PbSr2BaSb2O [I4mm, #107] was studied in v2-sregTM, where its electron effective mass equals 0.38 m_e. Within HSE06 hybrid DFT, Na3As [P63/mmc] is found to have a computed band gap of 0.77 eV. ZnCd2MgSO3 [Pm, #6] (+0.8% uniaxial deformation along [010]) was studied in r2SCAN meta-GGA (remark: without LO-TO splitting), where its highest zone-center phonon equals 532 cm-1. InHg2KSe4 [I222, #23] was studied in PET-OMat-S+D3(BJ) (machine-learned potential) (remark: without LO-TO splitting), where its highest zone-center phonon equals 232 cm-1. Within HSE06 hybrid DFT, SnInNaF6 [P312, #149] (+1% equibiaxial strain in (0001)) (remark: without LO-TO splitting) is found to have a highest zone-center phonon of 554 cm-1. Zn4MgSr [P6/mmm, #191] was studied in DFT (PBEsol), where its volume equals 20.1 Å³/atom. LaAgPt2In2 [Cccm] was studied in DFT (PBEsol), where its bulk modulus equals 118 GPa. Within DFT (PBEsol), Mg4SbAs7 [P1, #1] (remark: doubtful) is found to have a static dielectric constant of 11.8.